Simulation summary

GGA-PBE gives ScInN<sub>2</sub> (space group Cm, monoclinic) (-2.25% strain applied along the [010] axis) an energy relative to the unstrained cell of 6.306 meV/atom and a uniaxial stress, positive in tension of -7.290 GPa.